r2SCAN+rVV10 run on GeP (space group #166), at 300 K finished: κL along a in a single 100 nm grain = 24 W/mK, b-axis lattice thermal conductivity of a single 100 nm grain = 24 W/mK, c-axis κph within one 100 nm crystallite = 1.4 W/mK
r2SCAN + spin-orbit coupling run on Ag2GeSe2S (space group #36), free carriers (electrons) (remark: The undoped crystal's own electrons and holes change the coefficient by 10 μV/K or more up to 10¹⁸ per cm³ at 900 K, and the second set's often at heavier doping and lower temperature too. Those values hang on the gap, and on giving electrons and holes the same relaxation time. r2SCAN usually makes a gap too narrow. HSE06 gives these bands a gap of 1.05 eV) finished: thermopower S with 1e+18 carriers/cm³ at 300 K = -236 μV K⁻¹, thermopower S with 1e+19 carriers/cm³ at 300 K = -86 μV K⁻¹, thermopower S with 1e+20 carriers/cm³ at 300 K = -25 μV K⁻¹
r²SCAN run on Cu2F5 (space group #15), at 300 K finished: wavenumber below which vibrational modes carry 50% of the heat current = 64 cm⁻¹, wavenumber below which vibrational modes carry 90% of the heat current = 195 cm⁻¹
HSE06 + spin-orbit coupling run on ZrRhP (space group #62) finished: intrinsic carrier concentration at 300 K = 5.2e+19 cm⁻³, intrinsic carrier concentration at 600 K = 1.2e+20 cm⁻³, intrinsic carrier concentration at 900 K = 2.2e+20 cm⁻³
r2SCAN+U run on AgFeV2O7 (space group P-1) finished: r.m.s. amplitude of vibration of silver parallel to the a axis at 298 K = 0.134 Å, rms displacement of Ag along the b axis at 298 K = 0.152 Å, rms displacement of Ag along c at 298 K = 0.169 Å, r.m.s. amplitude of vibration of iron parallel to the a axis at 298 K = 0.075 Å, rms displacement of Fe along the b axis at 298 K = 0.081 Å, rms displacement of Fe along c at 298 K = 0.085 Å
HSE06 + spin-orbit coupling run on Ga5As3S3 (space group #25), holes finished: highest power factor normalised by the relaxation time at 300 K = 6.3 ×10¹⁰ W/(m K² s), highest power factor normalised by the relaxation time at 600 K = 12 ×10¹⁰ W/(m K² s), highest power factor normalised by the relaxation time at 900 K = 18 ×10¹⁰ W/(m K² s)
r²SCAN run on RbAg(NO3)2 (space group #14) finished: mean Rb on-site force constant = 36 N/m, mean Ag on-site force constant = 51 N/m, mean N on-site force constant = 911 N/m, mean O on-site force constant = 365 N/m
r2SCAN + spin-orbit coupling run on tetragonal Ruddlesden-Popper Sr3Hf2O7 (space group #139), holes finished: thermopower S with 1e+18 carriers/cm³ at 600 K = 766 μV K⁻¹, thermopower S with 1e+19 carriers/cm³ at 600 K = 568 μV K⁻¹, thermopower S with 1e+20 carriers/cm³ at 600 K = 372 μV K⁻¹, thermopower S with 1e+21 carriers/cm³ at 600 K = 197 μV K⁻¹
r2SCAN+U+rVV10 and HSE06 run on Tl2MnF5·H2O (space group #63) finished: high-frequency dielectric constant = 2.95, vibrational part of the static dielectric constant = 10.0, optical index n = 1.72, birefringence magnitude = 0.056, reflectance in the transparent region below the gap = 0.070, optical polarizability = 14.2 Å³ per formula unit
r²SCAN run on AgZn(SO4)2 (space group #12) (remark: has imaginary modes; without LO-TO splitting) finished: maximum zone-center phonon frequency (no LO-TO splitting) = 1190 cm⁻¹
r²SCAN run on Dy3ReO7 (space group #20) finished: phonon free energy at 50 K = 61 meV per atom, phonon free energy at 100 K = 59 meV per atom, phonon free energy at 200 K = 48 meV per atom, phonon free energy at 298 K = 29 meV per atom, phonon free energy at 600 K = -66 meV per atom, phonon free energy at 1000 K = -247 meV per atom
r2SCAN+rVV10 run on SnHPO3 (space group #9), at 300 K finished: lattice component of thermal conductivity (κl) = 1.7 W/mK, lattice thermal conductivity κl in the absence of isotopic disorder = 1.7 W/mK, phonon thermal conductivity κph in grains of size 100 nm = 1.3 W/mK, phonon thermal diffusivity Dph = 0.94 mm²/s, CV/V = 1.84 MJ/(m³ K), heat-capacity-weighted anharmonic phonon linewidth as a percentage of frequency = 3.5
r2SCAN+rVV10 and r2SCAN run on WSe2 (space group #186) finished: 11 component of the elastic stiffness tensor in Voigt notation = 201 GPa, 12 component of the elastic stiffness tensor in Voigt notation = 44.0 GPa, 13 component of the elastic stiffness tensor in Voigt notation = 13.5 GPa, 33 component of the elastic stiffness tensor in Voigt notation = 40.7 GPa, 44 component of the elastic stiffness tensor in Voigt notation = 9.7 GPa
r²SCAN run on Ca5Ga6O14 (space group #36) finished: Δa/a0 in percent at a ΔV/V0 of 1% = 0.33, axial strain εb (%) at a volume strain of 1% = 0.33, Δc/c (%) per 1% ΔV/V = 0.34
r²SCAN run on ZrRuTe (space group #216), at 600 K finished: ω at 50% κph accumulation (100 nm grains) = 102 cm⁻¹, ω at 90% κph accumulation (100 nm grains) = 169 cm⁻¹
HSE06 + spin-orbit coupling run on Ba2Ca2Sb2S (space group #139), free carriers (electrons) finished: thermopower S with 1e+18 carriers/cm³ at 600 K = -445 μV K⁻¹, thermopower S with 1e+19 carriers/cm³ at 600 K = -253 μV K⁻¹, thermopower S with 1e+20 carriers/cm³ at 600 K = -100 μV K⁻¹